IrRh2Al3 in P4/mmm, No. 123 by r2SCAN meta-GGA => mass density 9.991 g cm⁻³, average nearest-neighbor distance 2.579 Å, length of lattice vector a 2.981 Å, cell length c 8.956 Å, average distance d_avg from Al to the 8 nearest atoms 2.583 Å
MgCdSc4O2 in R-3m, No. 166, (1+1) SL by AM05 => electronic DOS in a window of about ±0.4 eV centered on the Fermi energy 0.624 states/eV per atom
Pb3SeSI2 in Cm, No. 8, (1+1) SL by PET-MAD-S 1.6 (machine-learned potential) => formation enthalpy -0.79 eV/atom
Cu2C2N2SeS in Pm, 1 + 1 superlattice by DFT (PBEsol) => formation enthalpy 0.23 eV/atom
CaPb2Se3 in Immm, No. 71 by DFT-LDA => calculated energy gap 1.14 eV
IrGaSi in P2/c, No. 13, (2+2) SL by DFT (PBEsol) => calculated energy gap 0.00 eV
V2GaC in P6_3/mmc, No. 194 by MACE-MPA-0 (machine-learned potential) => formation enthalpy -0.54 eV/atom
Ta6WIr5 in Cmmm, No. 65 by PBEsol+SOC (remark: doubtful: it includes the strain energy of another functional's geometry) => formation enthalpy -0.41 eV/atom
Cr3Si-type Mo3Pt by r2SCAN meta-GGA => electronic DOS in a window of about ±0.4 eV centered on the Fermi energy 0.929 states/eV per atom
PdPtNi6 in P-3m1, No. 164, (2+2) SL by PET-OMat-S (machine-learned potential) => bulk modulus B0 197 GPa
Cd2Ti4SiC in P2/c, No. 13, (2+2) SL by DFT (PBEsol) => formation enthalpy -0.33 eV/atom
CrFePt2 in Pmm2 by MACE-MPA-0 (machine-learned potential) (remark: not the ground state) => isotropic shear modulus μ (Hill approximation) 74.14 GPa, isotropic Young's modulus in the Voigt–Reuss–Hill (VRH) scheme 195.7 GPa, ω_max(Γ) of the simulation cell 214.3 cm^-1, Poisson's ratio (Voigt–Reuss–Hill average) 0.320, aggregate compressional wave velocity VP 4.373 km s⁻¹, transverse elastic wave velocity in the polycrystal 2.252 km s⁻¹